[r2SCAN+rVV10] SiMe3(NMe2) adsorbed on TiN(111), with a full layer of F in the places of the next N, coverage 1.08 per nm², intact (remark: an idealized termination): net Bader charge of the adsorbate = 0.04 e, Δφ upon adsorption = -0.17 eV
[r2SCAN] P42/mnm SnO2 with [Te_Sn] = 1.1×10²¹ cm⁻³ (4.17% of Sn sites), periodic array of neutral dopants, at the undoped r2SCAN lattice, no spin-orbit coupling (remark: not checked against measurements): ⟨E⟩ of the Te p level in the conduction band w.r.t. the valence band top = 5.13 eV, bottom of the Te p level in the conduction band (above the valence band edge) = 4.99 eV, highest energy of the Te p-derived level in the conduction band, above the VBM = 5.50 eV, occupancy of the Te-derived p level in the CB = 0.0 %, share on Te of the Te p level in the conduction band = 38 %
[LAK on r2SCAN geometries] amorphous 1:4:1 indium-gallium-zinc oxide, O atom (bonded to 3 Ga and 1 Zn; 2.85 Å from the defect) at an O vacancy holding two H (charge +2; as one H on metal and a hydroxyl; the missing O was bonded to 1 In, 1 Ga and 1 Zn; nearest metals Ga at 2.1 Å, Zn at 2.2 Å, In at 2.7 Å, Ga at 2.8 Å and Zn at 3.1 Å) (remark: such values missed their lab check; a learned potential made the glass): ¹⁷O C_Q = 3.75 MHz
[r2SCAN] Mg diffusion along the coincidence interface of Cu(001) with TiN(001), matched at 13:9 surface cells, rotated by 33.7°, TiN strained by 1.5% and 1.5% (remark: this method missed its lab check; an idealized interface): activation enthalpy of diffusion in the [110] direction, including any defect formation enthalpy = 1.31 eV, activation enthalpy of diffusion in the [-110] direction, including any defect formation enthalpy = 1.31 eV, change in diffusion activation energy from bulk to boundary (direction of lowest activation energy) = -0.47 eV, activation energy in the easiest direction minus the bulk value, plus the segregation energy = -1.18 eV